DFT results

r²SCAN predicts that a V_O + NH complex near the a-Al2O3/a-In3GaZn2O8 interface (0.4 Å into the amorphous Al2O3 from interface 1) (remark: one site in one model; shallow levels aren't counted) has a stable charge across the gap of amorphous In3GaZn2O8 of 0.00 e.